Computed values

[r²SCAN+rVV10] W(NtBu)2(NMe2)2 adsorbed on hydroxylated β-Ga2O3(010), with 5.8 terminal OH and 5.8 bridging OH per nm², coverage 0.49 per nm², intact (remark: at best metastable, as a reacted form is lower in r2SCAN+rVV10): shortest bond from adsorbate W to surface O = 2.15 Å, shortest bond from adsorbate N to surface Ga = 2.15 Å, shortest hydrogen bond (O-H···N, from the surface's H to the acceptor) = 1.94 Å, largest change in W-N bond length on adsorption = 0.259 Å, largest change in C-N bond length on adsorption = 0.026 Å